Calculated properties

Calculations on La_Mo in delta1-MoN (5.56% La) with r2SCAN+rVV10+SOC yield a density of states within about 0.4 eV of the Fermi level of 0.484 states/eV per atom. Calculations on LaPt4Al3 [C2/m] with DFT-PBEsol yield a volume of 17.4 Å³ per atom. Calculations on Nb substituting for Ti in TiCu2Al [Fm-3m] (1 in 8) with DFT-PBEsol yield a density of states within about 0.4 eV of the Fermi level of 0.495 states/eV per atom. Calculations on vanadium on the Hf site in monoclinic HfBa2Te4 [#11] (1 in 4) with DFT-HSE06 yield a theoretical gap between filled and empty levels of 1.511 eV, a net spin moment of the cell of 1 μB and a largest spin moment on one atom of 1.375 μB. With DFT-HSE06, we obtain for C_Se in rock-salt MgSe (1 in 27) a net spin moment of the cell of 2 μB and a largest spin moment on one atom of 0.676 μB. Calculations on RuRh4Pt7 [P-3m1] with DFT (LDA) yield an energy of formation of 0.02 eV per atom. Calculations on C_N (next to 2 Ga and 2 In) in monoclinic AlGa2In2N5 [#8] (1 in 25) with DFT-HSE06 yield a lattice constant a of 10.95 Å, a lattice constant b of 3.272 Å, a lattice constant c of 8.129 Å, a mean distance from the doped site to its 4 nearest neighbours of 2.074 Å and a change in volume per atom of 0.424 %. With rVV10, we obtain for an isolated sheet of monoclinic TaPdF6 [#12] (2 layers) a cleavage energy of 0.32 J/m². With DFT-r2SCAN, we obtain for tetragonal Al4PAs2Sb [#82] a hole mass (harmonic mean over directions) of 0.281 m_e. Calculations on neutral Va_Ta (next to 5 Si, 6 Ta and 4 V) in orthorhombic V5Ta5Si6 [#38] (32-atom cell) with r2SCAN+rVV10+SOC yield a density of states within about 0.4 eV of the Fermi level of 0.593 states/eV per atom. With DFT-r2SCAN, we obtain for the (010) face of monoclinic Au6PdMg2 [#12] (3.9 Å film) a surface energy of 1.20 J/m². Calculations on monoclinic CoGe2 [#12] with DFT-r2SCAN yield a lattice constant a of 8.319 Å, a lattice constant b of 3.394 Å, a lattice constant c of 7.017 Å, a density of 7.923 g/cm³, a mean distance to the nearest neighbour of 2.394 Å and a β of the conventional cell of 120.2 °. As measured, CoGe2 (face-centered orthorhombic) has a density of 7.5 g/cm³. Calculations on the (110) face of tetragonal Ga2MoTi3 [#123] (6.8 Å film) with DFT-r2SCAN yield a mean distance to the nearest neighbour of 2.683 Å, a distance between the film's outermost nuclei of 4.842 Å and a shortest distance between two atoms of 2.616 Å. Calculations on neutral v_Al (site 1 of 4) in triclinic Al7Ti3 [#2] (30-atom cell) with DFT (LDA) yield a density of states within about 0.4 eV of the Fermi level of 0.489 states/eV per atom. With WC, we obtain for Na_Li in rhombohedral RuLiO3 [#167] (1 in 8) (remark: doubtful: a missing or small moment may come from starting with too little spin, or none) a density of states within about 0.4 eV of the Fermi level of 0.623 states/eV per atom. With DFT-r2SCAN, we obtain for the (100) surface of Y3Ni2Si2 [Immm] (6.0 Å film) a density of states within about 0.2 eV of the Fermi level of 0.786 states/eV per atom.